Calculated properties

a-InGaZnO₄, Zn atom (bonded to 5 O at 1.98 to 2.25 Å), defect-free, melt-quenched sample 8 by LAK on r²SCAN geometries (remark: such values missed their lab check; a learned potential made the glass) => ⁶⁷Zn NMR quadrupolar coupling parameter C_Q -17.2 MHz